| compound | space group | theory | result |
|---|---|---|---|
| Ba₆MgSr₅ | Immm | r2SCAN | density 3.06 g/cm³ |
| AcCrO₆Pu | P3̄1c | r²SCAN shifted to the HSE06 gap | computed onset above band gap 0.13 eV; onset of direct absorption at 10 per μm 2.13 eV; direct absorption at 589 nm 7.8 per μm; efficiency of an ideal solar cell 0.5 μm thick by direct absorption 21.2 % |